DFT (PBEsol) gives NbW₂Al₅ intermetallic in P4/mmm (remark: without LO-TO splitting) a highest zone-center phonon of 351 cm-1.
MACE-MPA-0 (machine-learned potential) predicts that La2CuP2O in C2/m (remark: without LO-TO splitting) has a highest zone-center phonon of 401 cm-1.
EAM (force field) gives ZrTi₂W intermetallic in P4/mmm (remark: without LO-TO splitting) a highest zone-center phonon of 252 cm-1.
MACE-MPA-0 (machine-learned potential) gives BaCaSbH in P63mc (remark: without LO-TO splitting) a highest zone-center phonon of 900 cm-1.
AM05 gives InAlPSb in P3m1 (remark: without LO-TO splitting) a highest zone-center phonon of 340 cm-1.
SevenNet-0+D3(BJ) (machine-learned potential) predicts that C4H6O in C2/c (remark: doubtful: it relaxed to a cell whose proportions differ from the given one's by over 8%; without LO-TO splitting) has a highest zone-center phonon of 3088 cm-1.
EAM (force field) predicts that Co₆CuNi₅ intermetallic in Immm (remark: without LO-TO splitting) has a highest zone-center phonon of 315 cm-1.
PET-OMat-S (machine-learned potential) gives Co₂PdNi₂ intermetallic in C2/m (remark: without LO-TO splitting) a highest zone-center phonon of 258 cm-1.